When GaN [P63mc] (wurtzite structure, under a constant hydrostatic pressure of 8 GPa, in tension along [2-1-10], other stresses relaxed, stress and strain counted from the hydrostatic state) is calculated with r2SCAN (remark: not checked against measurements), the theoretical tensile strength, taken at the first true-stress peak is 39.1 GPa and the engineering strain corresponding to the ideal tensile strength is 22.5 %.

When Ni [Fm-3m] (in tension along [110], other stresses relaxed) is calculated with r2SCAN (remark: the same calculation in PBEsol missed its lab check), the theoretical tensile strength, taken at the first true-stress peak is 11.6 GPa.

When an ordered alloy with B substituting for 1 of 8 Ga atoms in GaAs [F-43m] (neutral Ga7BAs8 cell of symmetry F-43m, in tension along [111], other stresses relaxed) is calculated with PBEsol (remark: not checked against measurements; earlier instabilities weren't tested), the theoretical tensile strength, taken at the first true-stress peak is 10.5 GPa, the engineering strain corresponding to the ideal tensile strength is 10 % and the solute-induced relative change in the host's ideal strength in tension is -18.5 %.

We ran PBEsol on the Σ9 (114)[1-10] symmetric tilt grain boundary in bcc W (pulled along its normal at 0 K with the lateral lattice held, 34-site bicrystal 4.5 Å across at its narrowest with boundaries 13 Å apart, 450 eV cutoff) (remark: not checked against measurements; usually a few % past an instability) and found that its theoretical tensile strength from the maximum of the normal stress–strain curve is 35.9 GPa.

We ran PBEsol on MgO [Fm-3m] (in tension along [111], other stresses relaxed) (remark: the same calculation in r2SCAN missed its lab check; in r2SCAN an instability sets in before the peak) and found that its theoretical tensile strength, taken at the first true-stress peak is 72.5 GPa.

We ran PBEsol on Ta [Im-3m] (in tension along [221], other stresses relaxed) (remark: the same calculation in r2SCAN missed its lab check; in r2SCAN an instability sets in before the peak) and found that its theoretical tensile strength, taken at the first true-stress peak is 27.5 GPa.

When SiO2 [P3121] (α-quartz structure, in tension along [10-10], other stresses relaxed) is calculated with HSE06 on r2SCAN geometries (remark: the same calculation in r2SCAN missed its lab check; another distortion may set in much earlier), the ideal strength in tension, estimated at the strain where the r2SCAN stress peaks is 69.8 GPa.

We ran r2SCAN on an ordered alloy with Sc substituting for 1 of 8 Al atoms in AlN [P63mc] (wurtzite structure, neutral Al7ScN8 cell of symmetry P3m1, in tension along [0001], other stresses relaxed) (remark: not checked against measurements; earlier instabilities weren't tested) and found that its theoretical tensile strength, taken at the first true-stress peak is 36.4 GPa, its engineering strain corresponding to the ideal tensile strength is 15.6 % and its solute-induced relative change in the host's ideal strength in tension is -14.7 %.

We ran RPBE on Ge [Fd-3m] (under a constant hydrostatic tension of 2 GPa, in tension along [111], other stresses relaxed, stress and strain counted from the hydrostatic state) (remark: not checked against measurements) and found that its theoretical tensile strength, taken at the first true-stress peak is 8.60 GPa and its engineering strain corresponding to the ideal tensile strength is 15 %.

When Ir [Fm-3m] (in tension along [110], other stresses relaxed) is calculated with r2SCAN (remark: this method missed its lab check; in r2SCAN an instability sets in before the peak), the theoretical tensile strength, taken at the first true-stress peak is 30.3 GPa and the theoretical strength as a fraction of the modulus of elasticity E is 0.049.

We ran HSE06 on r2SCAN geometries on an ordered alloy with Pb substituting for 1 of 16 Si atoms in Si [Fd-3m] (neutral Si15Pb cell of symmetry F-43m, in tension along [111], other stresses relaxed) (remark: not checked against measurements; a rough estimate, from a coarse k-mesh; earlier instabilities weren't tested) and found that its ideal strength in tension, estimated at the strain where the r2SCAN stress peaks is 20.5 GPa.

When C [Fd-3m] (under a constant hydrostatic tension of 2 GPa, in tension along [111], other stresses relaxed, stress and strain counted from the hydrostatic state) is calculated with r2SCAN (remark: not checked against measurements), the theoretical tensile strength, taken at the first true-stress peak is 84.5 GPa and the engineering strain corresponding to the ideal tensile strength is 12.5 %.

When the fcc Ag Σ5(310)[001] symmetric tilt grain boundary with substitutional Ga (one Ga atom per 0.27 nm² of boundary, pulled along its normal at 0 K with the lateral lattice held, 40-site bicrystal 4.1 Å across at its narrowest with boundaries 13 Å apart) is calculated with PBEsol (remark: not checked against measurements; usually a few % past an instability), the theoretical tensile strength from the maximum of the normal stress–strain curve is 11.4 GPa.

When Al [Fm-3m] (under a constant hydrostatic pressure of 8 GPa, in tension along [100], other stresses relaxed, stress and strain counted from the hydrostatic state) is calculated with RPBE (remark: not checked against measurements; in r2SCAN an instability sets in before the peak), the theoretical tensile strength, taken at the first true-stress peak is 19.7 GPa and the engineering strain corresponding to the ideal tensile strength is 40 %.

When CeO2 [Fm-3m] (fluorite-type structure, in tension along [111], other stresses relaxed) is calculated with r2SCAN (remark: this method missed its lab check), the theoretical tensile strength, taken at the first true-stress peak is 11.5 GPa and the theoretical strength as a fraction of the modulus of elasticity E is 0.076.

We ran HSE06 on r2SCAN geometries on SrTiO3 [Pm-3m] (cubic perovskite structure, in tension along [100], other stresses relaxed) (remark: the same calculation in r2SCAN missed its lab check; in r2SCAN the structure is unstable, or nearly so, even before it's strained; earlier instabilities weren't tested) and found that its ideal strength in tension, estimated at the strain where the r2SCAN stress peaks is 23.9 GPa.

When Si3N4 [P63/m] (β-Si3N4-type structure, in tension along [2-1-10], other stresses relaxed) is calculated with HSE06 on r2SCAN geometries (remark: the same calculation in r2SCAN missed its lab check), the ideal strength in tension, estimated at the strain where the r2SCAN stress peaks is 61.6 GPa.

We ran HSE06 on r2SCAN geometries on Ga2O3 [C2/m] (β-gallia-type structure, axes b < c < a, β = 104°, in tension along [100], other stresses relaxed) (remark: the same calculation in r2SCAN missed its lab check) and found that its ideal strength in tension, estimated at the strain where the r2SCAN stress peaks is 10.9 GPa.

We ran r2SCAN on Ti [P63/mmc] (in tension along [10-10], other stresses relaxed) (remark: this method missed its lab check; in r2SCAN the structure is unstable, or nearly so, even before it's strained; run without spin, though a magnetic state lies lower at the highest stress; sensitive to the electronic smearing; earlier instabilities weren't tested) and found that its theoretical tensile strength, taken at the first true-stress peak is 12.4 GPa and its theoretical strength as a fraction of the modulus of elasticity E is 0.088.

We ran RPBE on interstitial O at the Σ5 (210)[001] symmetric tilt grain boundary in fcc Cu (one O atom per 0.14 nm² of boundary, pulled along its normal at 0 K with the lateral lattice held, 30-site bicrystal 3.6 Å across at its narrowest with boundaries 12 Å apart) (remark: not checked against measurements; a rearranged structure's, as it gave way in part first, so it may depend much on the loading steps; usually a few % past an instability) and found that its theoretical tensile strength from the maximum of the normal stress–strain curve is 7.3 GPa.

When CoSi2 [Fm-3m] (fluorite-type structure, under a constant hydrostatic pressure of 4 GPa, in tension along [111], other stresses relaxed, stress and strain counted from the hydrostatic state) is calculated with r2SCAN (remark: not checked against measurements; the structure may change to another form before the highest stress; in r2SCAN an instability sets in before the peak), the theoretical tensile strength, taken at the first true-stress peak is 41.2 GPa and the engineering strain corresponding to the ideal tensile strength is 32.5 %.

When Al2O3 [R-3c] (corundum-type structure, in tension along [10-10], other stresses relaxed) is calculated with PBEsol (remark: the same calculation in r2SCAN missed its lab check), the theoretical tensile strength, taken at the first true-stress peak is 28.5 GPa.

When TiAl [P4/mmm] (L10 structure, in tension along [001], other stresses relaxed) is calculated with RPBE (remark: the same calculation in r2SCAN missed its lab check; in r2SCAN an instability sets in before the peak), the theoretical tensile strength, taken at the first true-stress peak is 26.5 GPa.

We ran PBEsol on InAs [F-43m] (in tension along [111], other stresses relaxed) (remark: the same calculation in r2SCAN missed its lab check) and found that its theoretical tensile strength, taken at the first true-stress peak is 10.3 GPa.